At the rev-vdW-DF2 level, copper molybdenum selenide (Cu2MoSe4) in P-42m shows a volume of 24 Å³/atom. At the HSE level, a (10-11)-oriented surface of strontium manganese fluoride (SrMn2F6) in P-31m (7.0 Å thin film) shows a surface energy of 0.4 J/m2. At the GGA-PBEsol level, ordered Cs0.5Rb0.5LaO2 in P-6m2 shows an elastic Debye temperature of 285.1 K. According to r²SCAN, a (010)-oriented surface of zirconium titanium tantalum nitride (Zr3Ti2TaN6) in C2/m (9.4 Å thin film) has a work function of 2.7 eV.